GeSi3O8 (space group P321, No. 150) (-2% isotropic strain within the (0001) plane) was studied in MACE-MPA-0+D3(BJ) (machine-learned potential), where its E_strained − E_unstrained equals 2.995 meV atom⁻¹ and its mean in-plane normal stress in the tension-positive convention equals -1.542 GPa.
Within DFT (LDA), h-BN (space group P63/mmc) (-3% biaxial strain in the (0001) plane) is found to have an E_strained − E_unstrained of 60.73 meV atom⁻¹ and a mean in-plane normal stress in the tension-positive convention of -39.59 GPa.
strontium orthoplumbate (Sr2PbO4) (space group Pbam, No. 55) ([100] axis strained uniaxially by -1.5%) was studied in PET-OMat-S (machine-learned potential), where its E_strained − E_unstrained equals 1.512 meV atom⁻¹ and its uniaxial stress (+ tensile, − compressive) equals -2.018 GPa.
WMoPt3Al7 (space group P312, No. 149) (-3% isotropic strain within the (11-20) plane) was studied in PET-OMat-S (machine-learned potential), where its E_strained − E_unstrained equals 22.49 meV atom⁻¹ and its mean in-plane normal stress in the tension-positive convention equals -8.172 GPa.